First-principles data

Within r²SCAN+rVV10, Fm-3m Co2MnGa(100) on P-6m2 WC(10-10) is found to have a work of separation (WoS) of 6.01 J m-2, a minimum interfacial distance of 1.97 Å and a work function difference (Co2MnGa minus WC) of -1.09 eV.
Within r²SCAN+rVV10, rhombohedral GeTe (11-20) on Si2CN4 (100) is found to have a work of separation (WoS) of 0.637 J m-2, a minimum interfacial distance of 1.92 Å and an interface dipole barrier of -0.849 eV.
ZnAl2O4 (100) on MgO (100) was studied in r²SCAN+rVV10, where its work of separation (WoS) equals 1.54 J m-2, its minimum interfacial distance equals 1.81 Å and its interface dipole barrier equals 2.10 eV.
Within r²SCAN+rVV10, SnSe2 (0001) on Ag2BaGeS4 (100) is found to have a work of separation (WoS) of 0.263 J m-2, a minimum interfacial distance of 3.25 Å and an interface dipole barrier of 0.343 eV.